First-principles data

When Tm2Mo3Si4 (space group No. 14) is calculated with r²SCAN, the unscreened plasma energy of free electrons is 1.53 eV, the least unscreened plasma energy over polarisations is 1.41 eV, the lowest plasmon is 19.56 eV, the sunlight absorbed by an opaque piece is 48 %, the daylight through a 10 nm film is 24 % and the width of hyperbolic range is 0.00 eV.
When Mg8PdIn2 (space group No. 71) is calculated with r²SCAN, the unscreened plasma energy of free electrons is 5.54 eV, the least unscreened plasma energy over polarisations is 5.32 eV, the lowest plasmon is 11.37 eV, the plasmonic quality −ε1/ε2 at 633 nm is 0.68, the sunlight absorbed by an opaque piece is 27 % and the daylight through a 10 nm film is 14 %.
When YMgO (space group Cmce) is calculated with r²SCAN, the unscreened plasma energy of free electrons is 2.35 eV, the least unscreened plasma energy over polarisations is 0.33 eV, the lowest plasmon is 4.18 eV, the width of clear window above plasmon is 0.15 eV, the plasmonic quality −ε1/ε2 at 633 nm is 0.66 and the sunlight absorbed by an opaque piece is 32 %.
We ran r²SCAN on YInSn2 (space group No. 139) and found that its unscreened plasma energy of free electrons is 5.75 eV, its least unscreened plasma energy over polarisations is 4.93 eV, its lowest plasmon is 13.15 eV, its plasmonic quality −ε1/ε2 at 633 nm is 0.38, its sunlight absorbed by an opaque piece is 28 % and its daylight through a 10 nm film is 12 %.
When Cu2Mo3Se4 (space group No. 2) is calculated with r²SCAN, the unscreened plasma energy of free electrons is 0.98 eV, the least unscreened plasma energy over polarisations is 0.64 eV, the sunlight absorbed by an opaque piece is 62 %, the daylight through a 10 nm film is 30 % and the mean interband ε2 from 800 to 2500 nm is 5.7.
We ran r²SCAN on Y3Pd3Cu2 (space group Cmcm) and found that its unscreened plasma energy of free electrons is 3.15 eV, its least unscreened plasma energy over polarisations is 2.57 eV, its lowest plasmon is 10.06 eV, its plasmonic quality −ε1/ε2 at 633 nm is 0.29, its sunlight absorbed by an opaque piece is 41 % and its daylight through a 10 nm film is 33 %.
When VCr3 (space group No. 63) is calculated with r²SCAN, the unscreened plasma energy of free electrons is 4.53 eV, the least unscreened plasma energy over polarisations is 4.34 eV, the lowest plasmon is 10.07 eV, the sunlight absorbed by an opaque piece is 46 %, the daylight through a 10 nm film is 13 % and the width of hyperbolic range is 0.00 eV.
When Y12Ni5Sn (space group Immm) is calculated with r²SCAN, the unscreened plasma energy of free electrons is 1.68 eV, the least unscreened plasma energy over polarisations is 1.63 eV, the lowest plasmon is 12.68 eV, the sunlight absorbed by an opaque piece is 45 %, the daylight through a 10 nm film is 27 % and the width of hyperbolic range is 0.00 eV.